When the gas-phase reaction SeH(iPr) → SeH2 + propene is calculated with ωB97M-V//PBE0-D3(BJ) (remark: not checked against measurements), the reaction enthalpy at 298 K is 80.7 kJ/mol, the Gibbs energy of reaction at 298 K and 1 bar is 36 kJ/mol, the Gibbs energy of reaction at 500 K and 1 bar is 5 kJ/mol and the Gibbs energy of reaction at 700 K and 1 bar is -25 kJ/mol. When the gas-phase reaction Al(N(CH3)2)3 → AlH(N(CH3)2)2 + CH3NCH2 is calculated with ωB97M(2)//PBE0-D3(BJ) (remark: not checked against measurements), the reaction enthalpy at 298 K is 165.9 kJ/mol. We ran ωB97M(2)//PBE0-D3(BJ) on the gas-phase reaction TiCp2Me2 + HF → TiCpMe2F + CpH (remark: not checked against measurements) and found that its reaction enthalpy at 298 K is -20.1 kJ/mol. We ran r2SCAN-D4//ωB97X-D3(BJ) on IrCl(CO)3 + BH3 → IrH(CO)3 + BH2Cl (gas-phase ligand exchange) (remark: not checked against measurements) and found that its reaction enthalpy at 298 K is -34.3 kJ/mol. When the gas-phase reaction ZrCp2Me2 + H2O → ZrCpMe2(OH) + CpH is calculated with ωB97M(2)//PBE0-D3(BJ) (remark: not checked against measurements), the reaction enthalpy at 298 K is 48.1 kJ/mol. When the gas-phase reaction IrHF5 → IrF4 + HF is calculated with ωB97M(2)//PBE0-D3(BJ) (remark: not checked against measurements), the reaction enthalpy at 298 K is -194.2 kJ/mol. We ran PW6B95-D3(BJ)//ωB97X-D3(BJ) on the gas-phase abstraction Mo(PhEt)2 + H → Mo(cyclo[C(CHCH3)CHCHCHCHCH])(PhEt) + H2 (PhEt: ethylbenzene) (remark: the same calculation in ωB97M-V missed its lab check on transition metals' reaction enthalpies) and found that its reaction enthalpy at 298 K is -73.7 kJ/mol. When the gas-phase silylation Mo(CH2CHCH2)Cp(CO)2 + SiH4 → Mo(CH2CHCH2)(SiH3)(CO)2 + CpH is calculated with PBE0-D3(BJ)//ωB97X-D3(BJ) (ωB97X-V for some structures) (remark: not checked against measurements), the reaction enthalpy at 298 K is 224.0 kJ/mol.